1. Br2CaZn [No. 166]: PBEsol formation energy per atom -1.3 eV per atom
2. Al3CoCr2 [No. 123]: PBEsol (remark: not the ground state) formation energy per atom -0.1 eV per atom
3. HfZrCSe [R3m]: SevenNet-0 (machine-learned potential) formation energy per atom -1.2 eV per atom
4. Cs2H4Mg [No. 139]: PBEsol formation energy per atom -0.3 eV per atom
5. V5Zn [Cmmm]: HSE06 formation energy per atom 0.0 eV per atom
6. AlAuMoTi [No. 47]: rSCAN (remark: doubtful: it includes the strain energy of another functional's geometry) formation energy per atom -0.4 eV per atom
7. HfMgN2 [No. 156]: RPA@r²SCAN formation energy per atom -1.5 eV per atom
8. TiHfWC3 [Imm2]: r2SCAN formation energy per atom -0.7 eV per atom